Simulation summary

SrAg4AsSb [R3m], neutral As-on-Sb antisite, 28-atom cell, from the pure elements by PET-MAD-S 1.6 (machine-learned potential) -> formation enthalpy -0.2 eV
InKS2(11-20) surface [R-3m], 3.9 Å film by PBEsol (remark: doubtful: it includes the strain energy of another functional's geometry) -> surface energy per unit area 0.2 J m⁻²